Simulation summary

amorphous AlOF, ligand transfer F* + Si(CH3)4 → CH3* + SiF(CH3)3, which hands CH3 to a top Al atom (originally bonded to 4 F and 2 O), 1.39 nm² cell by r2SCAN+rVV10 (remark: one site of one small amorphous model; the ligand ends on another atom; the starting site has a lower form) → zero-point correction to the reaction energy (from the separated reactants to the separated products) -0.01 eV
amorphous In-Ga-Zn oxide (In:Ga:Zn = 2:1:1), In atom (with a share of the trapped electrons; neighbours O at 2.14, 2.20, 2.26, 2.26 and 2.40 Å; nearest metal Zn at 2.85 Å; 2.25 Å from the defect) at an O vacancy (charge 0; the missing O was bonded to 2 In, 1 Ga and 1 Zn; nearest metals Zn at 1.4 Å, In at 2.3 Å, In at 2.4 Å, Ga at 2.4 Å and Zn at 3.5 Å) by HSE06 on r2SCAN geometries (remark: such values missed their lab check, which had only other elements; a learned potential made the glass; it may ionize in a larger cell) → quadrupole coupling C_Q of ¹¹⁵In -252 MHz, field-gradient asymmetry η 0.61
gaseous HfCp(OH)2⁻, singlet, anion of: (cyclopentadienyl)dihydroxohafnium by ωB97X-D3(BJ) → shortest Hf-C distance (center to ligand) 2.495 Å, longest Hf-C distance (center to ligand) 2.625 Å, Hf-O distance (center to ligand) 1.993 Å, smallest Cp-Hf-O angle 120 degrees, largest Cp-Hf-O angle 124 degrees, O-Hf-O angle 113 degrees
amorphous Si₃N₄ film surface with NH₂ and NH site densities of 4.3 and 4.3 nm⁻², respectively, reaction N-H* + SiH(NMe2)3 → N-SiH(NMe2)2* + HNMe2 (SiH(NMe2)3 = tris(dimethylamino)silane), 1.16 nm² cell by ωB97M-V//r2SCAN+rVV10 (remark: not checked against measurements; its edge-sharing tetrahedra may be unusually reactive; one patch of a glass that a learned potential made; the slab has a lower form) → reaction energy (from the separated reactants to the adsorbed products) -0.95 eV, reaction energy (from the separated reactants to the separated products) -0.80 eV, desorption energy of the gaseous product 0.16 eV
amorphous HfO2 on amorphous SiO2, Hf atom (bonded to 6 O at 1.97 to 2.73 Å; 2.1 Å from the defect's centre; 4.8 Å into the amorphous HfO2 from the interface) at an O vacancy (charge +1; spin moment 1 μB; 5.5 Å into the amorphous HfO2 from the interface) in a stack by PBEsol ΔSCF on HSE06 geometries (remark: atoms' shifts narrowly missed their lab check; one small model of the interface; the frozen core made Hf's shifts 21% too large in test molecules) → initial-state part of the Hf 4f shift (relative to the same atom without the defect) 0.23 eV, final-state (screening) part of the Hf 4f shift (relative to the same atom without the defect) -0.35 eV
amorphous SiO2 with 4.1 OH per nm², (cyclopentadienyl)tris(dimethylamido)hafnium adsorbed on a full inhibitor layer of bis(dimethylamino)dimethylsilane (bound by SiMe2(NMe2)2 + H* → SiC4H12N* + C2H7N; 2.1 per nm²), 1.45 nm² cell by ωB97M-V//r2SCAN+rVV10 (remark: not checked against measurements; one patch of a glass that a learned potential made; the slab has a lower form) → molecular adsorption energy (negative if bound) -0.93 eV
adsorbate-free Rh(111), surface Rh atom (bonded to 9 Rh, and to Zr of the adsorbate; 0.1 Å below the adsorbate-free surface's top heavy atom) beside intact adsorbed ZrCl4, coverage 1.01 per nm² by PBEsol ΔSCF on r2SCAN+rVV10 geometries (remark: its lab check passed, but had no case like this) → core-level Rh 3d5/2 binding energy (from the Fermi level, calibrated to one measured line) 307.05 eV, core-level Rh 3d5/2 binding-energy shift (relative to the substrate's own line) -0.17 eV
gas-phase dissociation PGMEA⁻ (in loosely held pieces) → CH3CHOC(O)CH3 + CH2OMe⁻ (rearranged), parent molecule: 1-methoxy-2-propyl acetate by ωB97M-V//ωB97X-D3(BJ) (remark: not checked against measurements; the ion is at best metastable) → dissociation energy at 0 K 1.61 eV
Ir(111)-(2×2) with 0.25 ML of O in fcc sites, C atom (bonded to 3 H and N; C-N 1.38 Å) of intact adsorbed SiMe3(NMe2), coverage 0.98 per nm² by r2SCAN ΔSCF on r2SCAN+rVV10 geometries (remark: its lab check passed, but had no case like this; at best metastable, as a reacted form is lower) → core-level C 1s binding energy (from the Fermi level, calibrated to one measured line) 284.71 eV
CaTl3 (space group Pm-3m) by r2SCAN + Boltzmann transport with electron-phonon scattering (remark: this method missed its lab check on Hall coefficients for a constant mean free path) → ordinary weak-field Hall coefficient at 295 K (negative if electron-like) -0.837 ×10⁻¹⁰ m³/C, phonon-limited Hall mobility at 295 K 4.7 cm²/(V s)
bare Cu(111), reaction [Cl]* + Hf(NMe2)4 → NMe2* + [Cl]Hf(NMe2)3 (Hf(NMe2)4 = tetrakis(dimethylamido)hafnium) at a full inhibitor layer of trichloro(propyl)silane (bound by Si(nPr)Cl3 → SiC3H7Cl2* + Cl*; 2.0 per nm²), 1.48 nm² cell, gas at 10 Pa by transition-state theory on rev-vdW-DF2//r2SCAN+rVV10 (remark: not checked against measurements; from a constrained structure, not a true saddle; the separated products may be too high; with estimated vibrations) → log10 of the net rate per site in s⁻¹, ignoring competing reactions (150 °C) -12.0, log10 of the net rate per site in s⁻¹, ignoring competing reactions (250 °C) -10.8, log10 of the net rate per site in s⁻¹, ignoring competing reactions (350 °C) -9.9
clean tungsten (110) surface, bis(diethylamino)silane adsorbed on a full inhibitor layer of butanethiol (bound by BuSH → C4H9* + S* + ½ H2; 2.7 per nm²), 1.48 nm² cell by r2SCAN+rVV10 (remark: not checked against measurements) → molecular adsorption energy (negative if bound) -0.91 eV
CCC adsorbed on Si-terminated ZrSi2(021) (axes c < a < b) by optB88-vdW//rev-vdW-DF2 (remark: the same calculation in rev-vdW-DF2 missed its lab check) → formation energy (against CH4(g) and H2(g)) 4.54 eV
amorphous 2:3:1 indium-gallium-zinc oxide, O atom (bonded to 1 In, 1 Ga and 2 Zn; to 1 In, 1 Ga and 1 Zn without the defect; 2.86 Å from the defect) at interstitial H (charge -1; as a hydroxyl; nearest metals Zn at 2.4 Å, In at 2.5 Å, In at 2.5 Å, In at 2.6 Å and In at 2.9 Å) by HSE06 on r2SCAN geometries (remark: such values missed their lab check; a learned potential made the glass; metals trap two of the electrons, and in HSE06 such forms are almost never as stable as charge +1; includes a lasting rearrangement of the glass) → quadrupole coupling C_Q of ¹⁷O -3.83 MHz
wurtzite-type AlN with lanthanum substituted on 8.33% of the cation sites, (0001) film at +2% biaxial strain, one quasi-random Al44La4N48 cell by r2SCAN+rVV10 (remark: not checked against measurements) → lattice constant a 3.243 Å, lattice constant c 5.007 Å
α-SnO (space group P4/nmm), Ba on Sn's site, with the pure elements as reservoirs by r2SCAN+rVV10 with HSE06 band edges (remark: an unsure finite-size correction; not converged with the cell's size; not checked against measurements) → formation energy with Fermi level in mid gap -2.90 eV, most stable charge with Fermi level in mid gap 0.00 e
gaseous HfF3(NH2), name: amidotrifluorohafnium by ωB97M-V without VV10//ωB97X-D3(BJ) (remark: not checked against measurements) → mean static electronic polarizability 6.69 Å³
aqueous half-reaction [CeF4(H2O)4] + e⁻ ⇌ [CeF4(H2O)4]⁻ by r2SCAN-D4/SMD//B3LYP-D4 with 12 explicit outer waters (remark: the method's mean absolute error on like measurements is 0.30 V; Ce's f orbital was held fixed, which can move it by several kJ/mol) → standard reduction potential vs SHE 0.07 V
amorphous ternary oxide containing gallium and zinc in a mole ratio of 1 to 1, H atom (neighbours Zn at 1.61 Å (which has 3 O), Ga at 2.03 Å (4 O); nearest O at 2.52 and 2.59 Å) at an O vacancy holding one H (charge +1; as H on metal; the missing O was bonded to 2 Ga and 1 Zn; nearest metals Zn at 1.9 Å, Ga at 2.1 Å, Ga at 2.2 Å, Ga at 3.2 Å and Zn at 3.2 Å) by r2SCAN (remark: such values missed their lab check, which had only other elements; a learned potential made the glass) → quadrupole coupling C_Q of ²H 0.068 MHz, field-gradient asymmetry η 0.03
amorphous InGaZnO4 (cooled at 3 K/ps), O atom (bonded to 1 Ga and 3 Zn; 2.89 Å from the defect) at an O vacancy holding one H (charge -1; as H on metal; the missing O was bonded to 1 Ga and 2 Zn; nearest metals Ga at 1.8 Å, Zn at 2.0 Å, Zn at 2.7 Å, Ga at 3.0 Å and Ga at 3.3 Å) by r2SCAN (remark: not checked against measurements; a learned potential made the glass; metals trap two of the electrons, and in HSE06 such forms are almost never as stable as charge +1; includes a lasting rearrangement of the glass; without the cell's charged background, about 0.2 eV higher per unit of positive charge; with the core hole its sign may differ) → initial-state O 1s binding-energy shift (relative to its element's mean in the defect-free film) 0.40 eV, initial-state O 1s binding-energy shift (relative to the same atom without the defect) 0.14 eV
TiSi₂ (space group Fddd), W_Ti by r2SCAN (remark: not checked against measurements) → solution energy (against bulk W and bulk Ti) 0.54 eV
baddeleyite (ZrO₂), Hᵢ, charge +1, no free-carrier scattering, 1e20 defects/cm³, averaged over directions by HSE06 (partly with r2SCAN force constants) + T-matrix and Boltzmann transport (remark: the same calculation in r2SCAN missed its lab check on dopants that give free carriers; the defect's scattering is probably a little low; the host's anharmonic force constants fit less well than usual) → lattice thermal conductivity at 300 K (with only the defect's force-constant change, as if it had no mass) 10.7 W/(m K)
gas-phase dissociative electron attachment e⁻ + TiMeCl3 → TiCl3⁻ + CH3 by PBE0-D3(BJ)//ωB97X-D3(BJ) (remark: not checked against measurements) → thermochemical threshold energy at 0 K 0.13 eV
the gas-phase dissociation Nb(NH2)5⁺ → Nb(NH2)4⁺ + NH2 by ωB97M-V//ωB97X-D3(BJ) (remark: not checked against measurements) → dissociation energy at 0 K 0.86 eV